Relaxed structures from a DFT study of Te on P's site at the P core of the Lomer edge dislocation in GaP (F-43m)

They can include metastable forms and reference structures, such as a clean host or a free molecule. Learned potentials proposed many of the starting structures, and made any amorphous part.

The defect in the dipole's cell (Ga280P279Te, charge +1), relaxed in r2SCAN:
560
Lattice="19.1433 -19.3605 -1.9294 19.1434 19.3605 1.9258 0 0 15.4207" pbc="T T T"
Ga 19.226 -17.138 -0.224
P 21.243 -15.874 -0.025
P 17.351 -15.836 -0.022
Ga 19.659 -11.759 -0.008
Ga 23.497 -11.793 -0.005
Ga 15.907 -11.662 -0.001
Ga 12.146 -11.505 -0.001
P 25.495 -10.453 -0.003
P 21.595 -10.382 -0.003
P 10.208 -10.254 -0.001
P 14.076 -10.257 0
P 17.82 -10.332 -0.002
Ga 8.298 -6.415 -0.001
Ga 12.12 -6.411 -0.001
Ga 15.872 -6.307 -0.002
Ga 19.591 -6.218 -0.002
Ga 23.446 -6.206 -0.003
Ga 27.37 -6.131 -0.004
Ga 31.304 -6.146 -0.01
P 10.207 -5.158 -0.001
P 6.462 -5.025 -0.002
P 13.956 -5.022 -0.002
P 17.657 -4.838 -0.002
P 21.467 -4.826 -0.002
P 25.351 -4.771 -0.003
P 33.329 -4.798 -0.02
P 29.342 -4.664 -0.005
Ga 9.003 -1.188 -0.002
Ga 11.423 -1.189 -0.001
Ga 5.341 -0.793 -0.003
Ga 15.093 -0.791 -0.002
Ga 1.496 -0.71 -0.009
Ga 18.946 -0.714 -0.002
Ga 22.829 -0.67 -0.002
Ga 35.851 -0.667 -0.016
Ga 26.777 -0.576 -0.003
Ga 31.9 -0.584 -0.006
Te 18.718 -18.646 1.925
Ga 17.596 -14.492 1.926
Ga 21.406 -14.519 1.925
P 23.418 -13.192 1.925
P 19.547 -13.126 1.925
P 15.838 -12.993 1.926
Ga 10.208 -8.963 1.927
Ga 14.066 -8.962 1.926
Ga 17.823 -8.991 1.926
Ga 21.597 -8.992 1.925
Ga 25.482 -9.023 1.925
P 8.274 -7.704 1.927
P 12.14 -7.701 1.926
P 15.947 -7.623 1.926
P 19.689 -7.587 1.925
P 23.53 -7.611 1.925
P 27.415 -7.566 1.924
Ga 10.209 -3.88 1.926
Ga 6.585 -3.719 1.926
Ga 13.84 -3.715 1.926
Ga 17.465 -3.481 1.925
Ga 21.282 -3.451 1.925
Ga 25.216 -3.373 1.925
Ga 33.427 -3.421 1.905
Ga 29.327 -3.235 1.922
P 8.454 -2.424 1.926
P 11.966 -2.429 1.926
P 4.925 -2.127 1.927
P 15.497 -2.127 1.926
P 19.284 -2.064 1.926
P 35.511 -2.1 1.872
P 23.141 -2.032 1.925
P 27.145 -1.929 1.925
P 31.527 -1.941 1.919
Ga 7.877 1.834 1.923
Ga 12.562 1.829 1.926
Ga 3.915 2.013 1.909
Ga 16.531 2.011 1.926
Ga 20.389 2.058 1.925
Ga 24.173 2.118 1.925
Ga 34.522 2.111 1.909
Ga 27.696 2.579 1.921
Ga 30.999 2.572 1.924
P 10.21 2.984 1.926
P 6.003 3.333 1.925
P 14.427 3.329 1.926
P 18.375 3.439 1.926
P 22.193 3.491 1.926
P 25.754 3.773 1.923
P 32.946 3.769 1.926
P 29.352 4.12 1.925
Ga 8.268 7.415 1.926
Ga 12.145 7.41 1.926
Ga 16.066 7.55 1.926
Ga 19.904 7.585 1.926
Ga 23.651 7.689 1.925
Ga 27.414 7.853 1.925
P 10.206 8.877 1.926
P 14.066 8.899 1.925
P 17.966 8.968 1.926
P 21.738 9.022 1.925
P 25.482 9.098 1.925
Ga 23.696 13.041 1.922
Ga 16.106 13.142 1.925
Ga 19.969 13.129 1.924
P 18.092 14.527 1.923
P 21.907 14.507 1.915
Ga 22.113 15.853 3.839
P 20.291 17.279 3.836
P 21.244 -15.874 3.876
P 17.351 -15.836 3.873
Ga 19.658 -11.759 3.859
Ga 23.497 -11.793 3.855
Ga 15.907 -11.661 3.853
Ga 12.146 -11.505 3.854
P 25.495 -10.453 3.853
P 21.595 -10.382 3.853
P 10.208 -10.254 3.854
P 14.076 -10.257 3.852
P 17.82 -10.332 3.854
Ga 8.297 -6.415 3.854
Ga 12.119 -6.411 3.854
Ga 15.871 -6.307 3.853
Ga 19.591 -6.218 3.853
Ga 23.446 -6.207 3.852
Ga 27.37 -6.131 3.852
Ga 31.305 -6.143 3.852
P 10.206 -5.157 3.854
P 6.461 -5.024 3.854
P 13.955 -5.022 3.854
P 17.657 -4.838 3.853
P 21.467 -4.826 3.853
P 25.351 -4.771 3.852
P 33.329 -4.791 3.852
P 29.34 -4.663 3.852
Ga 9.009 -1.191 3.854
Ga 11.428 -1.192 3.854
Ga 35.566 -0.872 3.852
Ga 1.66 -0.838 3.855
Ga 5.367 -0.796 3.855
Ga 15.093 -0.791 3.853
Ga 18.945 -0.714 3.853
Ga 22.827 -0.67 3.853
Ga 26.772 -0.576 3.853
Ga 31.853 -0.59 3.852
P 7.446 0.521 3.854
P 12.992 0.515 3.854
P 3.566 0.676 3.855
P 16.896 0.666 3.853
P 20.769 0.713 3.853
P 24.653 0.785 3.853
P 33.975 0.794 3.851
P 28.212 1.301 3.852
P 30.448 1.295 3.852
Ga 10.21 4.449 3.854
Ga 6.159 4.716 3.854
Ga 14.265 4.711 3.854
Ga 18.163 4.805 3.854
Ga 21.976 4.851 3.853
Ga 25.659 5.093 3.853
Ga 33.044 5.095 3.852
Ga 29.352 5.367 3.852
P 8.25 5.97 3.854
P 12.168 5.966 3.854
P 16.153 6.156 3.854
P 20.016 6.219 3.853
P 23.722 6.365 3.853
P 27.419 6.571 3.853
P 31.285 6.572 3.852
Ga 10.201 10.319 3.853
Ga 14.069 10.327 3.853
Ga 17.961 10.355 3.854
Ga 21.738 10.359 3.853
Ga 25.493 10.39 3.853
P 16.026 11.74 3.853
P 23.613 11.732 3.852
P 12.134 11.787 3.852
P 19.869 11.765 3.853
Ga 18.274 15.887 3.858
Ga 19.226 -17.138 4.075
P 18.803 -18.651 5.826
Ga 17.572 -14.472 5.803
Ga 21.422 -14.513 5.811
P 23.425 -13.183 5.788
P 19.547 -13.129 5.785
P 15.824 -12.975 5.788
Ga 10.208 -8.963 5.781
Ga 14.067 -8.962 5.781
Ga 17.822 -8.99 5.782
Ga 21.598 -8.991 5.782
Ga 25.482 -9.022 5.781
P 8.274 -7.704 5.782
P 12.14 -7.701 5.781
P 15.946 -7.622 5.781
P 19.689 -7.587 5.781
P 23.53 -7.61 5.78
P 27.415 -7.565 5.78
Ga 10.209 -3.879 5.782
Ga 6.584 -3.719 5.783
Ga 13.84 -3.715 5.782
Ga 17.465 -3.481 5.781
Ga 21.283 -3.451 5.78
Ga 25.216 -3.373 5.78
Ga 33.427 -3.421 5.799
Ga 29.327 -3.235 5.782
P 8.453 -2.424 5.782
P 11.966 -2.429 5.783
P 4.924 -2.127 5.783
P 15.497 -2.127 5.781
P 19.284 -2.064 5.781
P 35.511 -2.1 5.831
P 23.142 -2.032 5.78
P 27.145 -1.929 5.78
P 31.527 -1.941 5.785
Ga 7.877 1.834 5.785
Ga 12.562 1.829 5.782
Ga 3.916 2.013 5.801
Ga 16.531 2.011 5.781
Ga 20.389 2.058 5.781
Ga 24.173 2.118 5.781
Ga 34.522 2.111 5.794
Ga 27.696 2.579 5.783
Ga 30.999 2.572 5.78
P 10.21 2.985 5.783
P 6.003 3.333 5.784
P 14.427 3.329 5.782
P 18.375 3.439 5.781
P 22.193 3.491 5.781
P 25.754 3.773 5.782
P 32.946 3.769 5.778
P 29.352 4.12 5.78
Ga 8.268 7.415 5.782
Ga 12.145 7.41 5.782
Ga 16.066 7.55 5.781
Ga 19.904 7.585 5.781
Ga 23.651 7.688 5.78
Ga 27.414 7.853 5.78
P 10.206 8.878 5.782
P 14.065 8.899 5.781
P 17.965 8.968 5.781
P 21.738 9.022 5.78
P 25.482 9.098 5.78
Ga 23.692 13.045 5.78
Ga 16.098 13.137 5.782
Ga 19.972 13.129 5.781
P 18.087 14.52 5.781
P 21.904 14.517 5.781
Ga 19.181 -17.287 7.738
P 17.37 -15.862 7.712
P 21.197 -15.911 7.714
Ga 19.657 -11.758 7.713
Ga 23.501 -11.788 7.715
Ga 15.903 -11.654 7.716
Ga 12.145 -11.504 7.709
P 21.595 -10.381 7.709
P 25.497 -10.45 7.71
P 10.207 -10.254 7.709
P 14.072 -10.251 7.711
P 17.819 -10.329 7.71
Ga 8.298 -6.415 7.71
Ga 12.119 -6.41 7.708
Ga 15.871 -6.306 7.709
Ga 19.591 -6.217 7.708
Ga 23.446 -6.206 7.708
Ga 27.371 -6.13 7.708
Ga 31.304 -6.145 7.714
P 10.207 -5.157 7.709
P 6.462 -5.025 7.71
P 13.955 -5.022 7.709
P 17.657 -4.838 7.708
P 21.467 -4.825 7.708
P 25.352 -4.771 7.708
P 33.329 -4.798 7.725
P 29.342 -4.663 7.71
Ga 9.003 -1.189 7.71
Ga 11.423 -1.19 7.71
Ga 5.341 -0.793 7.713
Ga 15.093 -0.791 7.709
Ga 1.496 -0.71 7.719
Ga 18.946 -0.714 7.708
Ga 22.829 -0.67 7.708
Ga 35.851 -0.667 7.72
Ga 26.777 -0.576 7.708
Ga 31.9 -0.584 7.71
P 7.433 0.518 7.711
P 12.992 0.514 7.709
P 3.534 0.667 7.718
P 16.896 0.666 7.708
P 20.771 0.713 7.708
P 24.656 0.785 7.708
P 34.036 0.786 7.715
P 28.229 1.293 7.707
P 30.469 1.295 7.708
Ga 10.211 4.45 7.711
Ga 6.16 4.718 7.714
Ga 14.265 4.711 7.709
Ga 18.163 4.805 7.709
Ga 21.976 4.851 7.709
Ga 25.658 5.093 7.709
Ga 33.041 5.096 7.708
Ga 29.35 5.368 7.708
P 8.251 5.971 7.71
P 12.168 5.967 7.71
P 16.153 6.156 7.709
P 20.016 6.219 7.709
P 23.721 6.365 7.709
P 27.418 6.571 7.708
P 31.283 6.573 7.707
Ga 10.201 10.32 7.71
Ga 14.069 10.327 7.71
Ga 17.961 10.355 7.709
Ga 21.738 10.359 7.708
Ga 25.493 10.39 7.708
P 16.026 11.74 7.71
P 23.613 11.732 7.708
P 12.134 11.787 7.711
P 19.869 11.765 7.709
Ga 18.274 15.887 7.704
Ga 22.113 15.853 7.723
P 20.29 17.279 7.726
P 18.793 -18.652 9.636
Ga 17.584 -14.495 9.636
Ga 21.405 -14.537 9.636
P 23.414 -13.193 9.635
P 19.546 -13.133 9.636
P 15.835 -12.988 9.636
Ga 10.208 -8.963 9.637
Ga 14.063 -8.956 9.636
Ga 17.823 -8.988 9.636
Ga 21.598 -8.989 9.636
Ga 25.485 -9.018 9.636
P 8.274 -7.705 9.637
P 12.137 -7.697 9.637
P 15.946 -7.62 9.637
P 19.689 -7.585 9.636
P 23.531 -7.609 9.635
P 27.417 -7.564 9.636
Ga 10.209 -3.879 9.637
Ga 6.583 -3.717 9.638
Ga 13.839 -3.714 9.637
Ga 17.465 -3.481 9.636
Ga 21.284 -3.451 9.636
Ga 25.219 -3.373 9.635
Ga 33.469 -3.38 9.637
Ga 29.338 -3.23 9.636
P 8.453 -2.425 9.637
P 11.965 -2.428 9.637
P 4.924 -2.128 9.639
P 15.497 -2.127 9.636
P 19.284 -2.064 9.636
P 23.143 -2.032 9.636
P 35.559 -2.039 9.638
P 27.149 -1.929 9.635
P 31.544 -1.933 9.638
Ga 7.869 1.834 9.639
Ga 12.561 1.83 9.637
Ga 3.899 2.02 9.645
Ga 16.531 2.011 9.636
Ga 20.389 2.058 9.636
Ga 24.174 2.118 9.636
Ga 34.53 2.126 9.641
Ga 27.701 2.574 9.636
Ga 31.002 2.575 9.636
P 10.208 2.984 9.637
P 5.997 3.333 9.639
P 14.427 3.329 9.637
P 18.375 3.439 9.636
P 22.194 3.491 9.636
P 25.758 3.77 9.636
P 32.945 3.773 9.635
P 29.352 4.12 9.635
Ga 8.269 7.416 9.639
Ga 12.146 7.411 9.638
Ga 16.066 7.55 9.637
Ga 19.904 7.585 9.636
Ga 23.651 7.689 9.636
Ga 27.413 7.853 9.635
P 10.207 8.878 9.638
P 14.066 8.899 9.638
P 17.966 8.968 9.637
P 21.738 9.022 9.636
P 25.482 9.098 9.636
Ga 23.696 13.041 9.639
Ga 16.106 13.142 9.638
Ga 19.969 13.129 9.638
P 18.092 14.528 9.639
P 21.907 14.507 9.646
Ga 19.181 -17.287 11.534
P 17.37 -15.862 11.56
P 21.197 -15.911 11.557
Ga 19.657 -11.758 11.559
Ga 23.501 -11.789 11.556
Ga 15.903 -11.654 11.557
Ga 12.146 -11.504 11.564
P 25.497 -10.45 11.561
P 21.595 -10.381 11.561
P 10.207 -10.254 11.565
P 14.072 -10.251 11.562
P 17.82 -10.329 11.562
Ga 8.298 -6.415 11.565
Ga 12.119 -6.41 11.565
Ga 15.871 -6.306 11.564
Ga 19.591 -6.217 11.564
Ga 23.447 -6.205 11.563
Ga 27.374 -6.128 11.563
Ga 31.316 -6.133 11.563
P 10.207 -5.157 11.565
P 6.462 -5.024 11.565
P 13.955 -5.022 11.565
P 17.657 -4.838 11.564
P 21.468 -4.825 11.564
P 25.353 -4.77 11.563
P 33.345 -4.777 11.563
P 29.347 -4.66 11.563
Ga 9.002 -1.188 11.564
Ga 11.422 -1.189 11.565
Ga 5.335 -0.789 11.565
Ga 15.092 -0.791 11.564
Ga 1.48 -0.714 11.565
Ga 18.946 -0.714 11.564
Ga 22.829 -0.67 11.563
Ga 35.869 -0.669 11.562
Ga 26.778 -0.576 11.563
Ga 31.914 -0.577 11.563
P 7.431 0.518 11.565
P 12.991 0.515 11.564
P 3.527 0.667 11.565
P 16.896 0.666 11.564
P 20.771 0.713 11.563
P 24.657 0.784 11.563
P 34.046 0.786 11.562
P 28.231 1.292 11.563
P 30.472 1.294 11.563
Ga 10.209 4.449 11.565
Ga 6.157 4.72 11.565
Ga 14.266 4.711 11.564
Ga 18.163 4.805 11.564
Ga 21.976 4.85 11.563
Ga 25.66 5.092 11.563
Ga 33.042 5.098 11.562
Ga 29.351 5.367 11.562
P 8.25 5.97 11.565
P 12.168 5.966 11.565
P 16.153 6.156 11.564
P 20.016 6.218 11.564
P 23.722 6.364 11.563
P 27.419 6.57 11.562
P 31.283 6.574 11.562
Ga 10.202 10.32 11.567
Ga 14.072 10.329 11.565
Ga 17.961 10.355 11.565
Ga 21.737 10.36 11.564
Ga 25.494 10.389 11.564
P 16.029 11.742 11.566
P 23.614 11.73 11.566
P 12.135 11.786 11.569
P 19.869 11.765 11.566
Ga 18.279 15.905 11.565
Ga 22.102 15.874 11.566
P 20.28 17.294 11.564
P 18.803 -18.651 13.447
Ga 17.572 -14.472 13.469
Ga 21.422 -14.513 13.46
P 23.425 -13.183 13.482
P 19.547 -13.129 13.486
P 15.824 -12.975 13.484
Ga 10.209 -8.963 13.492
Ga 14.067 -8.963 13.492
Ga 17.823 -8.99 13.49
Ga 21.598 -8.991 13.489
Ga 25.483 -9.022 13.489
P 8.274 -7.705 13.492
P 12.141 -7.701 13.492
P 15.946 -7.622 13.492
P 19.689 -7.587 13.491
P 23.53 -7.61 13.49
P 27.416 -7.566 13.49
Ga 10.209 -3.879 13.492
Ga 6.583 -3.717 13.492
Ga 13.839 -3.714 13.492
Ga 17.465 -3.481 13.491
Ga 21.284 -3.45 13.491
Ga 25.218 -3.373 13.49
Ga 33.469 -3.38 13.488
Ga 29.338 -3.23 13.49
P 8.453 -2.425 13.492
P 11.965 -2.428 13.492
P 4.924 -2.128 13.492
P 15.497 -2.127 13.491
P 19.285 -2.064 13.491
P 23.143 -2.032 13.491
P 35.559 -2.039 13.486
P 27.149 -1.929 13.49
P 31.544 -1.933 13.487
Ga 7.87 1.834 13.491
Ga 12.561 1.83 13.492
Ga 3.899 2.02 13.486
Ga 16.531 2.011 13.491
Ga 20.39 2.058 13.491
Ga 24.174 2.118 13.491
Ga 34.53 2.126 13.483
Ga 27.701 2.575 13.489
Ga 31.002 2.575 13.489
P 10.208 2.984 13.492
P 5.997 3.333 13.491
P 14.427 3.329 13.492
P 18.375 3.439 13.492
P 22.194 3.491 13.491
P 25.758 3.77 13.49
P 32.945 3.773 13.489
P 29.352 4.12 13.49
Ga 8.269 7.415 13.491
Ga 12.146 7.41 13.492
Ga 16.066 7.55 13.492
Ga 19.904 7.584 13.491
Ga 23.651 7.688 13.49
Ga 27.414 7.852 13.49
P 10.206 8.876 13.492
P 14.067 8.898 13.492
P 17.966 8.967 13.492
P 21.738 9.021 13.491
P 25.483 9.096 13.491
Ga 23.692 13.047 13.491
Ga 16.109 13.147 13.492
Ga 19.969 13.135 13.491
P 18.092 14.531 13.492
P 21.904 14.517 13.491
P 7.433 0.518 15.419
P 12.992 0.515 15.419
P 3.534 0.667 15.412
P 16.897 0.666 15.419
P 20.771 0.713 15.419
P 24.656 0.785 15.419
P 34.036 0.786 15.409
P 28.229 1.293 15.418
P 30.469 1.295 15.417
Ga 10.21 4.45 15.418
Ga 6.16 4.718 15.415
Ga 14.266 4.711 15.419
Ga 18.163 4.805 15.419
Ga 21.976 4.851 15.419
Ga 25.658 5.093 15.416
Ga 33.041 5.096 15.416
Ga 29.35 5.367 15.418
P 8.251 5.97 15.419
P 12.168 5.966 15.419
P 16.153 6.156 15.419
P 20.016 6.218 15.419
P 23.721 6.365 15.418
P 27.418 6.571 15.418
P 31.283 6.573 15.418
Ga 10.201 10.319 15.418
Ga 14.072 10.328 15.419
Ga 17.961 10.355 15.418
Ga 21.737 10.359 15.418
Ga 25.494 10.388 15.417
P 16.028 11.742 15.418
P 23.614 11.73 15.415
P 12.135 11.785 15.415
P 19.869 11.765 15.417
Ga 18.279 15.905 15.418
Ga 22.102 15.874 15.416
P 20.28 17.294 15.419
